Calculated properties

At the PBEsol level, the point defect Nb_{Ti} (site 2 of 2) in Ti4GaC2Se (P-6m2) (sublattice concentration 1/16) shows a substitution energy of 0.23 eV.

At the PBEsol level, the (100) surface of Cs2HgSnTe4 (I-42m) (4.5-Å-thick slab) shows an ionization potential of 5.08 eV.

At the PBEsol level, the point defect Te_{Bi} in Fr3Bi (Fm-3m) (sublattice concentration 1/8) shows an electronic DOS in a window of about ±0.4 eV centered on the Fermi energy of 0.264 states/eV per atom.

According to HSE06, the (010) surface of Ba3IrO6 (C2/m) (9.0-Å-thick slab) (remark: not the ground state; doubtful: the cells may differ in a second way, such as a distortion that only some of them made, so their differences needn't come from the stated change) has an ionization potential of 4.99 eV.

At the PBEsol level, CrCo3 (I4/mmm) (remark: doubtful) shows an elastic constant C12 of 189.2 GPa, an elastic constant C13 of 166.2 GPa, an elastic constant C33 of 342.2 GPa, an elastic constant C44 of 207.3 GPa, a highest spin moment of any atom of 1.002 μB and a Voigt-Reuss-Hill Poisson ratio ν_VRH of 0.236.

According to HSE06, the (110) surface of RbKNaSb (F-43m) (8.6 Å film) has a theoretical minimum direct energy gap of 0.674 eV.

According to HSE06, S substituting for O in reidite (ZrSiO4) (I41/a) (1 in 16) has a unit-cell parameter a of 4.811 Å, a cell parameter along the c axis of 10.65 Å, a ⟨dNN⟩ at the dopant site of 2.160 Å and an atomic volume change ΔΩ/Ω0 of 5.119 %.

At the PBEsol level, the point defect Ti_{W} in WFeCo2 (P4/mmm) (sublattice concentration 1/8) shows an electronic DOS in a window of about ±0.4 eV centered on the Fermi energy of 1.049 states/eV per atom.

According to r2SCAN, the (100) surface of BaGaSbF (P4/nmm) (9.6-Å-thick slab) has an E_vac − E_CBM of 3.07 eV.

At the HSE06 level, the (010) surface of Fe4Co4PtNi (Amm2) (3.6-Å-thick slab) shows an E_vac − EF of 4.35 eV.

According to PBEsol, Pt5Ag6 (C2/m) (remark: without LO-TO splitting) has a top zone-centre optical mode of 190 cm-1.

According to PBEsol, the point defect v_{Ga}^× in Ti3Pt2Ga (P4/mmm) (cell size N_atoms = 24) has an electronic DOS in a window of about ±0.4 eV centered on the Fermi energy of 1.019 states/eV per atom.